Simulation summary

Formula	Case	Theory	Remark	Result
CHOH* dissociation to COH* + H* on the Ti5Si3(0001) surface exposing both Si and Ti	-	RPBE//rev-vdW-DF2	its magnetic state may differ from rev-vdW-DF2's; the program warned about an electronic state; the saddle is mainly another motion than the bond's breaking	activation barrier from the adsorbed reactant 0.90 eV
loss of H⁺ from C8H6O4 to give C8H5O4⁻ in water	ligand, in any protonation state: phthalate	PBE0-D3(BJ)/SMD//B3LYP-D4 with 12 explicit outer waters	the method's mean absolute error on like measurements is 1.6 log units	pKa at 25 °C 1.4
low-density a-InGaZnO4 (4.75 g/cm³) with interstitial H	site mean	HISS	a learned potential made the glass; not checked against measurements	lowest single-hop barrier (charge +1, the proton moves to another O) 0.85 eV
a-HfO2 with a surface OH coverage of 6.7 per nm²	tetrakis(dimethylamido)hafnium adsorbed on a full inhibitor layer of pyrrole (bound by pyrrole + OH* → C4H4N* + H2O; 3.3 per nm²), supercell area of 1.19 nm²	transition-state theory on optB88-vdW//r²SCAN+rVV10	not checked against measurements; one patch of a glass that a learned potential made; with estimated vibrations	Arrhenius activation energy of molecular desorption (250 °C) 1.14 eV; log10 of the rate constant of molecular desorption in s⁻¹ (150 °C) 5.5; log10 of the rate constant of molecular desorption in s⁻¹ (250 °C) 8.1; log10 of the rate constant of molecular desorption in s⁻¹ (350 °C) 9.9